At the optB88-vdW level, BaCu2GaS4 [I-42m] shows a mean density of states in a window of roughly ±0.2 eV centred on EF of 0.480 states/eV per atom.
At the HSE12s level, L12 Al3Ti [Pm-3m] shows a V/N of 15.4 Å³ per atom.
According to PBEsol, Fe3MoSi2 [P4/mmm] (-0.8% uniaxial strain along [001]) (remark: without LO-TO splitting) has a top zone-centre optical mode of 459 cm^-1.
According to BEEF-vdW, AgY [Cmcm] has a mean density of states in a window of roughly ±0.2 eV centred on EF of 1.013 states/eV per atom, an avg. Fermi velocity vF of 2.678 10⁵ m/s, a G_VRH of 15.20 GPa, a modulus of elasticity (Hill average) of 42.07 GPa, a ν (Hill average) of 0.384 and a longitudinal acoustic velocity (polycrystalline average) of 3.526 km/s.
According to r2SCAN, YSc4GaN6 [Pmmm] has a harmonic mean of the directional hole effective masses of 0.370 m0.
At the LDA level, ordered Zn0.5Cd0.5S0.25Se0.25Te0.5 [Fmm2] shows a formation enthalpy of -0.41 eV atom⁻¹.
At the r²SCAN+D3(BJ) level, ClI5Ir3P3 [P31m] (remark: doubtful: the gap is so narrow that the bands may be inverted) shows a harmonic mean of the directional hole effective masses of 0.493 m0.
According to r2SCAN, CGaSc2Zr [P4/mmm] (on the lattice of Sc2TiGaC) has a softest optical mode frequency at q = 0 (negative if unstable) of 138.8 cm^-1.
According to r²SCAN+D3(BJ), TeS2 [C2] has an a of 7.915 Å, a c of 4.910 Å, a crystal density of 3.908 g cm⁻³ and an avg. NN distance rNN of 2.207 Å.
According to PBEsol, Cs4Au2PSb [Amm2] has a V/N of 37.0 Å³ per atom.
At the HISS+SOC level, Ca2HN [P-3m1] shows a calculated band gap Eg of 2.96 eV.
At the rVV10 level, HgI4Nb [C2/m] shows a calculated band gap Eg of 0.00 eV.
According to r2SCAN, ordered Mg0.75Zn0.25O [Pmm2] (at 16 GPa) has a lattice thermal conductivity at 300 K, averaged over x, y and z of 42.80 W m-1 K-1 and a mean κ_lat of the monoisotopic crystal at T = 300 K of 45.01 W m-1 K-1.
According to CHGNet 0.3.0 (machine-learned potential), CuLaS3Sn [P2_1/m] (-1% biaxial strain in the (001) plane) has a V/N of 24.6 Å³ per atom.
According to r2SCAN, Hf2MoPt [P4/mmm] has an a of 3.335 Å, a c of 6.483 Å, a crystal density of 14.93 g cm⁻³, an avg. NN distance rNN of 2.850 Å and an average distance from Hf to its 14 nearest neighbors of 3.051 Å.
At the HSE06 level, ordered Mg0.4Cd0.2Zn0.4Se [I-4m2] shows a calculated band gap Eg of 2.46 eV.